DFT results

YAgHfS4 in #74 by LDA (remark: doubtful: it includes the strain energy of another functional's geometry) -> energy of formation -1.55 eV per atom
ferroelectric LiNbO3 in R3c, Ag substituting for Li, 1 in 8 by r2SCAN -> calculated widest gap near the Fermi level 2.808 eV, calculated gap between filled and empty levels 2.808 eV [experimental value: undoped LiNbO3 (trigonal, R3c): band gap 4.0 eV]
ordered Sn0.2Ge0.4Si0.4 in #1 by PET-OMat-S (machine-learned potential) -> longitudinal speed of sound in a polycrystal 5.141 km/s, transverse speed of sound in a polycrystal 3.067 km/s, elastic Debye temperature 347.8 K
YScAuAg in F-43m by r2SCAN -> lattice constant a 7.007 Å